Simulation summary

Crystal & Space group & System & Functional & Remark & Result & measured \\
\hline
cubic titanium disulphide & Fd-3m & shear strain of +6.75% between the [110] and [001] directions & PBEsol & without LO-TO splitting & top zone-centre optical mode 389 cm⁻¹ & - \\
Hf3Sc2Zn & P4/mmm & - & HSE06 & without LO-TO splitting & top zone-centre optical mode 181 cm⁻¹ & - \\
Mg2Rh & P-3m1 & - & PBEsol & - & lowest zone-center optical phonon frequency (negative if imaginary) 100.2 cm⁻¹; e-ph resistivity at 300 K (I ∥ ab) 11.10 micro-ohm cm; c-axis electron-phonon resistivity at 300 K 13.99 micro-ohm cm; electron-phonon coupling strength λ 0.268; conduction-electron mean free path at 300 K 11.85 nm & - \\
CdInGaSe2Te2 & C2 & - & r²SCAN & - & static dielectric constant κ 10.8 & - \\
Ti4SnPN2 & P-6m2 & - & HSE06 & - & calculated bandgap 0.00 eV & - \\
Heusler FeCo2Sn & Fm-3m & - & r²SCAN & - & volume per atom 13.2 Å^3/atom & - \\
In5GaTe4 & C2/m & - & r²SCAN & - & mean bond length at the In site for 6-fold coordination 3.126 Å; mean bond length at the Ga site for 6-fold coordination 3.114 Å & - \\
Hf2IrCu & Fm-3m & - & r²SCAN & - & formation energy from the elements -0.60 eV/atom & - \\
SnZr3SSe7 & P3m1 & - & r2SCAN+D3(BJ) & - & mass density 5.332 g/cm^3; mean nearest-neighbor separation 2.673 Å; lattice parameter a 3.781 Å; lattice parameter c 24.59 Å; mean Sn-site bond distance (CN = 6) 2.699 Å & - \\
Pd3Au & R-3m & - & PBEsol+DMFT & - & calculated bandgap 0.00 eV & - \\
Sn4PbS2Se3 & Imm2 & - & r²SCAN & - & largest normal-mode wavenumber at the simulation cell's Brillouin-zone center 206.6 cm⁻¹ & - \\
potassium fluoroselenite & P2_1/m & - & HSE06 & without LO-TO splitting & top zone-centre optical mode 936 cm⁻¹ & - \\
Hf3NbC4 & Pm-3m & - & HSE06 & - & average DOS within approximately ±0.2 eV of the Fermi level 0.151 states/eV per atom; shear modulus (VRH average) 206.2 GPa; Hill Young's modulus EH 492.3 GPa; c11 546.0 GPa; c12 128.8 GPa; c44 204.6 GPa & - \\
cubic caesium potassium antimonide & - & -3% biaxial strain parallel to (001), zero out-of-plane strain & BEEF-vdW & - & E_strained − E_unstrained 7.273 meV/atom; mean in-plane stress (negative in compression) -0.925 GPa & - \\
AgInCl4 & I-4 & at p = 6 GPa & PET-MAD-S 1.6+D3(BJ) (machine-learned potential) & - & volume per atom 22.3 Å^3/atom & - \\
Rh3Ag2Sb & P-3m1 & ε_biax = +1.2% in the (0001) plane & r²SCAN & - & average DOS within approximately ±0.2 eV of the Fermi level 0.847 states/eV per atom; E_strained − E_unstrained 4.565 meV/atom; mean in-plane stress (negative in compression) 3.777 GPa & - \\
CS14 & R-3m & at 4.5 GPa & vdW-DF-cx & - & lowest zone-center optical phonon frequency (negative if imaginary) 45.99 cm⁻¹ & - \\
Zr3Ga & Pm-3n & - & PBEsol & - & average DOS within approximately ±0.2 eV of the Fermi level 1.160 states/eV per atom; shear modulus (VRH average) 55.40 GPa; Hill Young's modulus EH 142.2 GPa; c11 204.1 GPa; c12 61.75 GPa; c44 46.83 GPa & - \\
Zn4S2SeTe & I-42m & - & PBEsol & - & Debye temperature from elastic wave velocities 288.3 K & - \\
trimagnesium dinitride & P6_3/mmc & +3% biaxial strain parallel to (0001), zero out-of-plane strain & LDA & - & calculated bandgap 1.23 eV & unstrained Mg3N2 (anti-bixbyite, Ia-3): band gap = 2.8 eV \\
LaPd2Ga3 & P6/mmm & - & r²SCAN & - & ρ(300 K) 18.7 micro-ohm cm & - \\
rock-salt CaO & Fm-3m & at 4 GPa & AFQMC & - & bulk modulus B 128 GPa & CaO (cubic, Fm-3m) at ambient pressure: bulk modulus = 114.7 GPa \\
WMo2 & P-1 & ε_biax = +3% in the (010) plane & HSE06 & - & lowest zone-center optical phonon frequency (negative if imaginary) 116.4 cm⁻¹ & - \\
Li6PN & P-3m1 & 2 + 2 superlattice & LDA & - & CBM effective mass 0.30 mₑ & - \\